{"formula": "clean W(110) surface versus an a-SiO2 surface with 4.1 OH groups per nm²", "case": "initial uptake of (cyclopentadienyl)tris(dimethylamido)hafnium after the inhibitor 2,2,6,6-tetramethyl-3,5-heptanedione (enol) (100 Pa; a full layer wherever it stays), precursor at 10 Pa", "xc": "transition-state theory on r2SCAN+rVV10 (no better than guessing on published processes)", "remark": "this method missed its lab check on sticking probabilities; first steps on ideal surfaces, not a film's selectivity; one patch of a glass that a learned potential made; the slab has a lower form; this approach missed its lab check on selectivity; uptake on SiO2 may be too low; uptake on W(110) is rough", "log10 of the uptake selectivity for W(110) over SiO2 (ratio of rates) at 150 °C": -13.8, "log10 of the uptake selectivity for W(110) over SiO2 (ratio of rates) at 250 °C": 2.1, "log10 of the uptake selectivity for W(110) over SiO2 (ratio of rates) at 350 °C": 1.6}